DFT results

According to RPA@r2SCAN, ZrNi2SiGe (space group I4mm) (1 + 1 superlattice) has a formation energy of -0.66 eV/atom.

At the GGA-PBEsol level, NbAs2 (space group C2/m) shows a formation energy of -0.59 eV/atom.

According to DFT-LDA, In2BrCl (space group Pmmm) (3 + 3 superlattice) (remark: doubtful: it includes the strain energy of another functional's geometry) has a formation energy of -0.85 eV/atom.

According to PET-MAD-S 1.6 (machine-learned potential), Zr2Si (space group P4/nmm) has a formation energy of -0.70 eV/atom. In experiments on Zr2Si (I4/mcm), the formation enthalpy is -209.2 kJ/mol.

At the r2SCAN meta-GGA level, Ga4P2AsSb (space group I-4) shows a formation energy of -0.40 eV/atom.

At the r2SCAN meta-GGA level, Mg4PdPtCu6 (space group R-3m) (2 + 2 superlattice) shows a formation energy of -0.33 eV/atom.

According to MACE-MPA-0 (machine-learned potential), Sr4NiCo3 (space group Pmm2) has a formation energy of 0.20 eV/atom.

According to optPBE-vdW, HfZrI4Cl2 (space group Pm) (2 + 2 superlattice) (remark: doubtful: it includes the strain energy of another functional's geometry) has a formation energy of -1.48 eV/atom.

According to PET-OMat-S (machine-learned potential), Ti2SnP (space group P6_3/mmc) has a formation energy of -0.82 eV/atom.

According to DFT-LDA, Sn2MoWO8 (space group Imm2) (1 + 1 superlattice) (remark: doubtful: it includes the strain energy of another functional's geometry) has a formation energy of -2.02 eV/atom.

At the MACE-MPA-0 (machine-learned potential) level, USbTe (space group P4/nmm) shows a formation energy of -0.56 eV/atom.

According to HSE06 hybrid DFT, Ti6SnPb (space group F4_132) (2 + 2 superlattice) has a formation energy of -0.20 eV/atom.

According to HSE06 hybrid DFT, Nb3Sb (space group Pm-3n) (remark: doubtful: it includes the strain energy of another functional's geometry) has a formation energy of -0.45 eV/atom.

According to PET-MAD-S 1.6 (machine-learned potential), Zr3Cu2In (space group P4/mmm) has a formation energy of -0.19 eV/atom.

According to HSE06 hybrid DFT, Hf4Mo (space group C2/m) (remark: doubtful: it includes the strain energy of another functional's geometry) has a formation energy of 0.07 eV/atom.

According to GGA-PBEsol, SrSbO2Cl (space group P2_1/m) has a formation energy of -2.16 eV/atom.

At the LAK level, SnGeO4 (space group Cmmm) (remark: doubtful: it includes the strain energy of another functional's geometry) shows a formation energy of -1.91 eV/atom.

At the DFT-LDA level, ZrTiPt2Si4 (space group C2/m) (2 + 2 superlattice) (remark: doubtful: it includes the strain energy of another functional's geometry) shows a formation energy of -0.78 eV/atom.

According to r2SCAN meta-GGA, Hf2NiCu3AlGa (space group P3m1) (3 + 3 superlattice) has a formation energy of -0.42 eV/atom.

According to HSE06 hybrid DFT, HfSnTe4 (space group P3m1) (1 + 1 superlattice) (remark: doubtful: it includes the strain energy of another functional's geometry) has a formation energy of -0.53 eV/atom.

According to r2SCAN meta-GGA, SrPtSn2Ge (space group I4mm) has a formation energy of -0.66 eV/atom.

According to PET-OMat-S (machine-learned potential), MnRuAs2P2 (space group P2/m) (1 + 1 superlattice) has a formation energy of -0.37 eV/atom.

According to GGA-PBEsol, WNi2 (space group Cmcm) has a formation energy of -0.08 eV/atom.

According to MS0, Ta4FeCo (space group I422) (remark: doubtful: it includes the strain energy of another functional's geometry) has a formation energy of -0.15 eV/atom.